DFT results

Q: What does PBE+D3(BJ) give for a freestanding sheet of ZnSn3O4 (I4mm) (3 ML) (remark: doubtful)?
A: The electron affinity is 3.58 eV.